Simulation summary

compound	case	theory	remark	result
Si–N bond cleavage by aqueous OH⁻ in the silicon nitride cluster model Si(NH2)3-NHSi(NH2)3	3 additional explicit water molecules, 1 M etchant, associative mechanism	r²SCAN-D4/SMD//B3LYP-D4	this method missed its lab check	ΔG of the reactant complex vs. separated reactants (25 °C) 18.8 kJ/mol; relative Gibbs energy of TS1 (Si-O formation, 25 °C, separated reactants taken as zero) 66.9 kJ/mol; ΔG(INT1, adduct) at 25 °C relative to separated reactants 38.3 kJ/mol; relative free energy at 25 °C of the adduct formed as the second intermediate, with the sum of the isolated reactants set to zero 13.2 kJ/mol; ΔG‡ for H transfer via TS3 measured from the separated reactants at 25 °C 42.9 kJ/mol; Gibbs energy of the third reaction intermediate (adduct) minus the summed Gibbs energies of the individual reactants at 25 °C 48.3 kJ/mol
oxidation of the Ge–H bond in the SiGe cluster model Ge(SiH3)3–H by H2O2 in aqueous solution	one-step oxidation pathway at c_etchant = 1 M, model with 3 additional explicit H₂O	LC-ωPBE-D3(BJ)/SMD//B3LYP-D4	this method missed its lab check	ΔG of the reactant complex vs. separated reactants (25 °C) 29.0 kJ/mol; Gibbs free energy of activation relative to the separated reactants at 25 °C (Ge–O and H–O forming, Ge–H and O–O breaking, 4 H transferred) 183.8 kJ/mol; Gibbs free energy change from the separated reactants to the product complex at 25 °C -328.7 kJ/mol
HF2⁻-induced Si–O scission of Si(NH2)2(OH)-OSiH3 (SiON cluster model) in water	3 additional explicit water molecules, 1 M etchant, associative mechanism	ωB97M-V/C-PCM//B3LYP-D4	this method missed its lab check	ΔG of the reactant complex vs. separated reactants (25 °C) 31.3 kJ/mol; relative Gibbs energy of TS1 (Si-F formation, 25 °C, separated reactants taken as zero) 53.1 kJ/mol; ΔG(INT1, adduct) at 25 °C relative to separated reactants -19.5 kJ/mol; Gibbs free energy change ΔG on going from the separated reactants to the second TS (Si–O bond formation) at 25 °C 46.6 kJ/mol; relative free energy at 25 °C of the adduct formed as the second intermediate, with the sum of the isolated reactants set to zero 32.3 kJ/mol; free energy at 25 °C of the third activated complex (2 hydrogen transfers) with the separated reactants taken as zero 38.1 kJ/mol
Si–N bond cleavage in Si(NH2)3-NHSiH3 (a silicon nitride cluster model) by HF2⁻ with NH4⁺ in aqueous solution	associative mechanism, 3 additional explicit waters, preformed etchant complex at 1 mol/L	ωB97M-V/SMD//B3LYP-D4	this method missed its lab check	ΔG of the reactant complex vs. separated reactants (25 °C) 11.3 kJ/mol; relative Gibbs energy of TS1 (Si-F formation, 25 °C, separated reactants taken as zero) 16.3 kJ/mol; ΔG(INT1, adduct) at 25 °C relative to separated reactants -34.2 kJ/mol; relative free energy at 25 °C of the adduct formed as the second intermediate, with the sum of the isolated reactants set to zero -8.4 kJ/mol; ΔG‡ for H transfer via TS3 measured from the separated reactants at 25 °C 7.8 kJ/mol; Gibbs energy of the third reaction intermediate (adduct) minus the summed Gibbs energies of the individual reactants at 25 °C 6.0 kJ/mol
Si-N bond scission by aqueous NH3 in Si(NH2)3-N(SiH3)2 (a model cluster for Si3N4)	3 additional explicit water molecules, 1 M etchant, associative mechanism	PBE0-D3(BJ)/SMD//B3LYP-D4	this method missed its lab check	ΔG of the reactant complex vs. separated reactants (25 °C) 15.0 kJ/mol; activation free energy ΔG‡ from the isolated reactants to TS1 at 25 °C (H transfer with formation of the Si-O bond) 88.0 kJ/mol; ΔG(INT1, adduct) at 25 °C relative to separated reactants 3.8 kJ/mol; relative free energy at 25 °C of the adduct formed as the second intermediate, with the sum of the isolated reactants set to zero 64.6 kJ/mol; relative Gibbs energy of TS3 (Si-N scission and H transfer, 25 °C, separated reactants = 0) 112.4 kJ/mol; Gibbs free energy change from the separated reactants to the product complex at 25 °C 23.8 kJ/mol
reaction in which H2O2 in water oxidizes the germanium–silicon bond of the SiGe model cluster GeH(GeH3)(SiH3)-SiH3	stepwise oxidation mechanism, 3 additional explicit waters, etchant concentration 1 mol/L	PBE0-D3(BJ)/SMD//B3LYP-D4	this method missed its lab check	ΔG of the reactant complex vs. separated reactants (25 °C) 28.3 kJ/mol; G(intermediate) − G(separated reactants) at 25 °C (bond cleaved, no new bond in its place) 96.6 kJ/mol; Gibbs energy of the second transition state relative to the separated reactants (Ge-O forms and O-O breaks, 25 °C) 124.6 kJ/mol; Gibbs free energy change from the separated reactants to the product complex at 25 °C -371.0 kJ/mol
oxidative attack of peracetic acid on the Si–Ge bond of SiH2(OH)–Ge(SiH3)3 (a cluster mimicking SiGe) in aqueous medium	stepwise oxidation mechanism, 3 additional explicit waters, etchant concentration 1 mol/L	ωB97M-V/SMD//B3LYP-D4	this method missed its lab check	ΔG of the reactant complex vs. separated reactants (25 °C) 15.7 kJ/mol; ΔG of the adduct intermediate with respect to the separate reactants at 25 °C 67.8 kJ/mol; G(TS2) − G(separated reactants) at 25 °C (TS2: Ge–O formation, Si–Ge and O–O cleavage) 75.6 kJ/mol; Gibbs free energy change from the separated reactants to the product complex at 25 °C -420.2 kJ/mol
aqueous-phase scission of the vanadium–oxygen bond in VO(OH)2-OVO(OH)2 (a molecular model for V2O5) by HF	3 additional explicit water molecules, 1 M etchant, pathway in which the metal first binds the incoming group	ωB97M-V/C-PCM//B3LYP-D4	this method missed its lab check; includes the metal's uptake of water; the metal may hold too few waters; forms with a further bridge, which can be much lower, were left out	ΔG of the reactant complex vs. separated reactants (25 °C) 40.7 kJ/mol; relative Gibbs energy of TS1 (V-F formation, 25 °C, separated reactants taken as zero) 40.7 kJ/mol; relative Gibbs energy ΔG of the intermediate (bond uncleaved, incoming non-water group bound to the metal, 25 °C, separated reactants as zero) 6.7 kJ/mol; G(TS2) − G(separated reactants) for the V–O bond-breaking step at 25 °C 73.7 kJ/mol; Gibbs free energy change from the separated reactants to the product complex at 25 °C 48.7 kJ/mol
aqueous Ga–As hydrolysis (cluster: Ga(OH)2(H2O)-AsH2, model for: GaAs, reagent: H2O, assisting species: NH3)	3 more waters included explicitly, 1 mol dm⁻³ etchant, proceeds by hydrolysis	ωB97M-V/SMD//B3LYP-D4	this method missed its lab check; includes the metal's uptake of water; the metal may hold too few waters	ΔG of the reactant complex vs. separated reactants (25 °C) -16.4 kJ/mol; free energy of TS1 (H transfer) relative to isolated reactants at 25 °C 67.4 kJ/mol; Gibbs free energy change from the separated reactants to the product complex at 25 °C -14.4 kJ/mol
the aqueous cleavage of the Si-N bond of Si(OH)3-NH2 (a cluster model of silicon nitride) by HF with HCl	3 further explicit waters, etchant at 1 mol/L, its parts already together, associative path	LC-ωPBE-D3(BJ)/SMD//B3LYP-D4	this method missed its lab check	ΔG of the reactant complex vs. separated reactants (25 °C) -25.8 kJ/mol; activation free energy ΔG‡ from the isolated reactants to TS1 at 25 °C (H transfer with formation of the Si-F bond) -10.1 kJ/mol; ΔG of the adduct intermediate with respect to the separate reactants at 25 °C -52.4 kJ/mol; G(TS2) − G(separated reactants) for the Si–N bond-breaking step at 25 °C -29.0 kJ/mol; Gibbs free energy change from the separated reactants to the product complex at 25 °C -107.5 kJ/mol
the aqueous cleavage of the Hf-N bond of Hf(OH)3-NH2 (a cluster model of the oxidised surface of a nitride of Hf) by HF	3 further explicit waters, etchant at 1 mol/L, a path on which the metal first binds the new group	r²SCAN-D4/SMD//B3LYP-D4	this method missed its lab check; includes the metal's uptake of water; the metal may hold too few waters	ΔG of the reactant complex vs. separated reactants (25 °C) -132.0 kJ/mol; relative Gibbs energy of TS1 (Hf-F formation, 25 °C, separated reactants taken as zero) -92.6 kJ/mol; relative Gibbs energy ΔG of the intermediate (bond uncleaved, incoming non-water group bound to the metal, 25 °C, separated reactants as zero) -167.2 kJ/mol; G(TS2) − G(separated reactants) for the Hf–N bond-breaking step at 25 °C -112.6 kJ/mol; Gibbs free energy change from the separated reactants to the product complex at 25 °C -163.4 kJ/mol
the aqueous cleavage of the Si-O bond of Si(NH2)2(OH)-OSiH3 (a cluster model of silicon oxynitride) by F⁻	3 further explicit waters, etchant at 1 mol/L, associative path	PBE0-D3(BJ)/SMD//B3LYP-D4	this method missed its lab check	ΔG of the reactant complex vs. separated reactants (25 °C) 18.8 kJ/mol; relative Gibbs energy of TS1 (Si-F formation, 25 °C, separated reactants taken as zero) 56.0 kJ/mol; ΔG of the adduct intermediate with respect to the separate reactants at 25 °C 29.4 kJ/mol; G(TS2) − G(separated reactants) for the Si–O bond-breaking step at 25 °C 66.5 kJ/mol; Gibbs free energy change from the separated reactants to the product complex at 25 °C 12.7 kJ/mol